First-principles data

HfV2Se6 (space group C2/m) was studied in r2SCAN+rVV10, where its single-crystal elastic constant C44 equals 25.7 GPa, its single-crystal elastic constant C55 equals 28.8 GPa, its single-crystal elastic constant C66 equals 19.7 GPa, its single-crystal elastic constant C15 equals 10.5 GPa, its single-crystal elastic constant C25 equals 7.6 GPa and its single-crystal elastic constant C35 equals 22.4 GPa.
Within r2SCAN+rVV10, MnN2O2 (space group P21/m) is found to have a single-crystal elastic constant C11 of 150 GPa, a single-crystal elastic constant C12 of 28.1 GPa, a single-crystal elastic constant C13 of 5.0 GPa, a single-crystal elastic constant C22 of 181 GPa, a single-crystal elastic constant C23 of 2.3 GPa and a single-crystal elastic constant C33 of 7.9 GPa.
Within r2SCAN+rVV10, BiK₂Te₄Y (space group #10) is found to have a single-crystal elastic constant C46 of 10.5 GPa.
Within DFT-r2SCAN, Y2NiIr2 (space group Immm) is found to have a single-crystal elastic constant C44 of 25.8 GPa, a single-crystal elastic constant C55 of 26.8 GPa and a single-crystal elastic constant C66 of 52.5 GPa.
Within DFT-r2SCAN, CaCoIrSi₂ (space group #119) is found to have a single-crystal elastic constant C11 of 270 GPa, a single-crystal elastic constant C12 of 97.1 GPa, a single-crystal elastic constant C13 of 73.3 GPa, a single-crystal elastic constant C33 of 204 GPa, a single-crystal elastic constant C44 of 89.8 GPa and a single-crystal elastic constant C66 of 118 GPa.
Zn2Ge2AsP3 (space group C2) was studied in DFT-r2SCAN, where its single-crystal elastic constant C44 equals 65.9 GPa, its single-crystal elastic constant C55 equals 47.0 GPa, its single-crystal elastic constant C66 equals 67.3 GPa, its single-crystal elastic constant C15 equals -15.4 GPa, its single-crystal elastic constant C25 equals 0.9 GPa and its single-crystal elastic constant C35 equals 14.8 GPa.
Within DFT-r2SCAN, Y3BC3 (space group Cmcm) is found to have a single-crystal elastic constant C44 of 45.1 GPa, a single-crystal elastic constant C55 of 20.4 GPa and a single-crystal elastic constant C66 of 92.5 GPa.
Within DFT-r2SCAN, CoMnZn₂ (space group #139) (remark: elastically unstable) is found to have a single-crystal elastic constant C11 of 140 GPa, a single-crystal elastic constant C12 of 174 GPa, a single-crystal elastic constant C13 of 92.2 GPa, a single-crystal elastic constant C33 of 186 GPa, a single-crystal elastic constant C44 of 93.5 GPa and a single-crystal elastic constant C66 of 125 GPa.